| Compound | Symmetry | Case | Functional | Remark | Result |
|---|---|---|---|---|---|
| tetragonal yttrium palladium silicide YPd4Si2 (2 1 1) surface | P4_2/mnm, No. 136 | slab: large | RPBE | - | H adsorption energy (RPBE) -0.25 eV; ΔE_ads(CO) at the RPBE level -1.057 eV; E_ads(H) − E_ads(CO) (RPBE) 0.81 eV |
| monoclinic molybdenum carbide Mo32C15 | P2, No. 3 | no spin | r2SCAN meta-GGA | - | ΔH_f -0.12 eV per atom |
| rhombohedral Bi2GeSe4 | R3m, No. 160 | - | HSE06 hybrid DFT | - | calculated band gap 0.43 eV |
| rhombohedral yttrium vanadium oxide Y6VO12 (0001) surface | R-3, No. 148 | - | r2SCAN meta-GGA | - | electron work function 6.20 eV |
| orthorhombic yttrium copper silicide Y2CuSi | Amm2, No. 38 | - | DFT-LDA | - | ΔH_f -0.58 eV per atom |
| tetragonal potassium manganese oxide K3MnO4 | I-42m, No. 121 | - | r2SCAN meta-GGA | - | magnetic moment 0.00 μ_B/atom |
| hexagonal Li-Ir compound LiIr (0001) surface | P-6m2, No. 187 | - | r2SCAN meta-GGA | - | electron work function 1.97 eV |
| cubic cadmium tantalum oxide Cd2Ta2O7 | Fd-3m, No. 227 | - | the study of doping limits (r2SCAN, against HSE06's band edges) | - | n-type doping limit below the conduction band minimum -0.31 eV; E_F − E_V at the p-type doping limit 1.61 eV |
| Cu3GeSe4 | I-42m | - | r2SCAN+rVV10 | - | mean atomic volume 20.8 Å³ per atom |
| orthorhombic titanium tantalum boride Ti2Ta3B6 (0 1 0) surface | Cmmm, No. 65 | - | r2SCAN meta-GGA | - | surface energy γ 3.45 J/m^2 |
| Ba2Sb2O7 | Imma | (110) surface | r2SCAN meta-GGA | with the H2O split | adsorption energy (E_ads) of H2O -2.26 eV |
| orthorhombic iridium vanadium oxide IrVO5 | Pnma, No. 62 | - | r2SCAN+U | - | bulk modulus K 101 GPa |